Simulation summary

Cd2ZnSe2S (space group Cmc21)
functional: DFT (r2SCAN)
calculated Eg: 1.5 eV

chalcopyrite-type zinc silicon diphosphide
functional: r2SCAN+rVV10
density ρ: 3.44 g/cm3
decomposition energy (negative if stable): -161 meV atom⁻¹
cohesive energy Ec: 3.79 eV per atom
experimental value: density = 3.39 g/cm³ (X-ray)

stannite CuZn2InSe4
functional: full matrix elements in PBEsol, on HSE06's bands
μn computed using full matrix elements: 1800 cm2/V·s

BaSrHfNbO6 (space group F-43m, cubic)
functional: DFT (r2SCAN)
enthalpy of formation: -3.3 eV per atom

Zr3Cu4Si2 (space group P-62m, hexagonal)
functional: DFT (r2SCAN)
ωp,mid/ωp,max (principal values): 0.87
planar-surface αs: 47 %
luminous transmittance in daylight (10 nm film): 19 %
−ε′/ε″ (633 nm): 0.00
spectral reflectance at 633 nm: 53 %
polarization contrast in reflectance at 633 nm: 5 points

Ag2AlBSe4 (space group I-4)
functional: DFT (r2SCAN)
lattice contribution to the thermal conductivity along a at 300 K (Boltzmann transport, r2SCAN functional): 0.79 W/(m K)
b-axis lattice thermal conductivity at 300 K from the Boltzmann transport equation with r2SCAN: 0.79 W/(m K)
lattice thermal conductivity κL in the c direction at 300 K from the phonon BTE with the r2SCAN functional: 0.59 W/(m K)
thermal-conductivity-weighted median phonon mean free path at 300 K from r2SCAN BTE calculations: 4.1 nm
direction-averaged phonon thermal conductivity of the isotopically pure crystal at 300 K from the Boltzmann transport equation with r2SCAN: 0.73 W/(m K)
four-phonon (4ph) share of scattering among the phonons responsible for heat transport at 300 K from the Peierls–Boltzmann equation in r2SCAN: 26.5 %

NaFe4Sb12 (space group Im-3), (110) surface
functional: DFT (r2SCAN)
E_surf: 0.8 J/m²

bismuth arsenide (BiAs) (space group R3m, rhombohedral)
functional: r2SCAN+rVV10, Reuss's bound at 300 K
vdW-corrected r2SCAN Reuss bound on the bulk modulus at T = 300 K: 37.0 GPa

V5SiB2 (space group I4/mcm)
functional: r2SCAN, for the best-conducting or the mean polarisation
remark: above a zero of ε1 at 0.42 eV that is too damped to count
lowest plasmon energy for the electric field along the most conductive direction or averaged over directions: 22.36 eV

C14 MgCo2 (space group P6_3/mmc, hexagonal)
functional: DFT (r2SCAN)
density ρ: 5.97 g/cm3
decomposition energy (negative if stable): 24 meV atom⁻¹
cohesive energy Ec: 3.70 eV per atom
DOS at EF: 0.78 per eV per atom

BaPdIn3 (space group Cmcm, orthorhombic)
functional: r2SCAN+rVV10
maximum zone-center phonon frequency without the nonanalytic correction: 173 cm-1
lowest optic-mode frequency ω_opt,min: 39 cm-1
in-phase vibration frequency of Ba and its periodic replicas: 87 cm-1

lanthanum stannate pyrochlore
functional: DFT (r2SCAN)
max. principal κL (300 K, BTE, r2SCAN): 7.15 W/(m K)